First-principles data

orthorhombic AsCdP (space group No. 24) by PBEsol, with the gap widened to HSE06's → ε_∞ (scissor-corrected to the HSE06 gap) 11.3, static permittivity ε_s (HSE06-corrected band gap) 16.4
tetragonal InKTe2 (space group No. 140) by DFT-HSE06 → calculated direct band gap 2.01 eV, calculated E_gap with SO coupling 1.60 eV
trigonal ordered Ga0.5Al0.5N (space group No. 156) by PBEsol, with HSE06's band energies → electron weighted mobility μ_w (mobility × DOS mass^(3/2)) 130 cm2/V·s
hexagonal KS6Ta3 (space group No. 189) by DFT-r2SCAN → resistivity–MFP product 29.0 10⁻¹⁶ Ω m², ρ_0λ along the optimal transport axis 19.4 10⁻¹⁶ Ω m², spin polarization of the current (negative for minority spin) -3 %
tetragonal Mo2O6Sc (space group No. 136) by DFT-HSE06 (remark: the magnetic order is undecided) → magnetic moment 0.3 μ_B/atom
rhombohedral sodium cyanate (space group No. 160) by HSE06+D3 → calculated E_gap 6.0 eV
Co2Ni2Cu (space group P-3m1) by DFT-r2SCAN → average volume per atom 11 Å³/atom
triclinic Na6O24ScSi6Ta3 (space group No. 1) by DFT-HSE06 → calculated direct band gap 5.57 eV